First-principles data

Q: What does r2SCAN-D4//ωB97X-D3(BJ) give for the gas-phase protolysis Rh(C2H4)2Cp + N2H4 → Rh(NH2NH)(C2H4)2 + CpH (remark: the same calculation in ωB97M-V missed its lab check on activation energies; the saddle lies below the separated products)?
A: The activation enthalpy at 298 K (from separated reactants, singlet path) is 101.0 kJ/mol.

Q: What does CCSD(T)//ωB97X-D3(BJ) give for gaseous OsO2 (name: osmium dioxide) (remark: not checked against measurements)?
A: The adiabatic ionization energy is 9.85 eV, the vertical electron affinity is 2.62 eV and the adiabatic electron affinity is 2.91 eV.

Task: estimate the HSE result for hexagonal wurtzite ZnO having Na on 4.17% of its cation sites and compensating vacancies on 2.08% of its O sites (fully relaxed, single Zn₄₆Na₂O₄₇ SQS, single domain) (remark: not checked against measurements).
Answer: elastic constant C11 195 GPa, elastic constant C12 111 GPa, elastic constant C13 96 GPa, elastic constant C33 193 GPa and elastic constant C44 39 GPa

Q: What does harmonic transition-state theory on optB88-vdW//rev-vdW-DF2 give for the reaction Ru(PhEt)(chd)* → Ru(cyclo[C(CHCH3)CHCHCHCHCH])(chd)* + H* on Ru(0001) precovered with 10.1 H per nm² (1.59 nm² cell, PhEt: ethylbenzene, chd: 1,3-cyclohexadiene) (remark: the same calculation in rev-vdW-DF2 missed its lab check on clean surfaces' barriers; the search may have missed a lower arrangement of the layer; any barrier to entering the layer is left out; may be too fast, as any rise to the separated fragments isn't counted)?
A: The log10 of the reaction probability per collision from the gas (300 °C, if the layer doesn't block it) is 0.0.

Q: What does r2SCAN+rVV10 give for Os_Pt defect in a free-standing 1T-PtSe₂ monolayer (remark: a lower bound, as the guest's own compounds aren't counted; not checked against measurements)?
A: The formation energy when neutral (Pt-rich, with Os from hcp Os) is 1.86 eV and the formation energy when neutral (Se-rich, with Os from hcp Os) is 0.80 eV.

Task: estimate the r2SCAN+rVV10 result for SiH₄ adsorbed on fluorinated α-Al₂O₃(1-102) with 8.2 terminal F and 8.2 bridging F per nm² (0.82 intact molecules per nm²) (remark: the surface is metastable, as it has a lower form).
Answer: net Bader charge on the adsorbate 0.03 e and vacuum level shift on adsorption -0.11 eV

Task: estimate the r2SCAN+rVV10 on rescaled rev-vdW-DF2 geometries result for one tin atom replacing titanium at a lattice site 4.2 Å below the terminating aluminum layer of the gamma-phase TiAl (110) surface (Miller indices refer to the four-atom cell) (remark: the same calculation in rev-vdW-DF2 missed its lab check on pure metals; the slab may have a lower magnetic state).
Answer: substitution energy (Sn taken from solid α-Sn, Ti returned to solid Ti) 0.90 eV

Task: estimate the optB88-vdW//rev-vdW-DF2 result for CH₃C adlayer on the Al-terminated RuAl (100) facet (1.07 nm² surface supercell) (remark: not checked against measurements).
Answer: mean formation energy per adsorbate (7.4 per nm², against CH4(g) and H2(g)) 2.70 eV and mean formation energy per adsorbate (8.4 per nm², against CH4(g) and H2(g)) 2.74 eV

Q: What does PBE0-D3(BJ)//ωB97X-D3(BJ) give for the gas-phase dissociative ionization e⁻ + InBr3(NCMe) → InBr3⁺ + MeCN + 2 e⁻ (NCMe: acetonitrile) (remark: not checked against measurements)?
A: The thermochemical threshold energy at 0 K is 10.85 eV.

Task: estimate the ωB97M-V/SMD//B3LYP-D4 with 12 explicit outer waters result for [Ni(C₃H₄N₂)₂(H₂O)₄]²⁺ in aqueous solution (octahedral, triplet, ligand bound by 2 ring N, protonated at ring N ×2; ligand, in any protonation state: imidazole).
Answer: total intrinsic atomic orbital charge on the outer waters 0.51 e

Task: estimate the RPBE result for an Ag adatom on Cu(111) (remark: the same calculation in r2SCAN+rVV10 missed its lab check on barriers).
Answer: hopping diffusion barrier in the easiest direction 0.037 eV

Task: estimate the ωB97M-V//ωB97X-D3(BJ) result for RhCl(NH₂) → RhCl + NH₂ (gas phase) (remark: not checked against measurements; a ground state's spin is unsure).
Answer: bond dissociation energy at 0 K 2.37 eV